DFT results

zinc-blende cadmium(II) sulfide (space group F-43m, #216)
functional: QSGW
calculated smallest direct gap: 2.636 eV
lab value: band gap 2.4 eV (zincblende, 300 K, direct)

In3AlAs2Sb2 (space group Pmm2)
functional: GGA-PBEsol
shear modulus (Hill average): 24.45 GPa
Young's modulus (Hill average): 63.25 GPa
Poisson's ratio (Hill average): 0.294
Vickers hardness (empirical estimate): 3.692 GPa
longitudinal speed of sound in a polycrystal: 3.968 km/s
transverse speed of sound in a polycrystal: 2.145 km/s

BeHgMgSe3 (space group Imm2, #44)
functional: r2SCAN-L
hole mass (harmonic mean over directions): 0.364 m_e

InAlB2P4 (space group Pmm2, #25)
functional: r²SCAN
energy of formation: -0.17 eV/atom

AlIn3Sb4 (space group P-43m)
functional: B3PW91
calculated band gap: 1.05 eV

BaRhIrGa2 (space group I-4m2, #119)
functional: r²SCAN
remark: doubtful
Drude plasma energy (along c): 1.953 eV
resistivity times mean free path, ρλ (along c): 51.04 10⁻¹⁶ Ω m²

Na2SrSnBr6 (space group R3, #146)
functional: vdW-DF
mean electron mass: 1.47 m_e

La2GaSi2 (space group Immm, #71)
functional: HSE03+SOC
calculated band gap: 0.00 eV

InGaAlP3 (space group Cc, #9)
functional: LDA
energy of formation: -0.42 eV/atom

Ru2FePd5 (space group I4/mmm, #139)
functional: GGA-PBEsol
remark: not the ground state
density of states within about 0.2 eV of the Fermi level: 1.316 states/eV per atom
spin polarisation near the Fermi level: -5.10 %
shear modulus (Hill average): 99.19 GPa
Young's modulus (Hill average): 260.2 GPa
elastic constant C11: 335.2 GPa
elastic constant C12: 174.7 GPa

beryllium telluride (space group P4_2/mnm, #136)
functional: GFN1-xTB (tight binding)
volume: 22.6 Å³/atom

TiCrSn2O8 (space group Immm, #71)
functional: r²SCAN
energy of formation: -2.25 eV/atom

Ga3SbAs2 (space group I-4m2, #119)
functional: r2SCAN+D3(BJ)-ATM
volume: 24.4 Å³/atom

Cd3ZnS3Se (space group Pm)
functional: TASK
mean electron mass: 0.20 m_e

Hf2Nb3Pt (space group R-3m, #166)
functional: PET-OMAD-S (machine-learned potential)
energy of formation: -0.32 eV/atom

rock-salt hafnium monocarbide (space group Fm-3m, #225)
functional: WC
remark: without LO-TO splitting
top optical phonon: 446 cm-1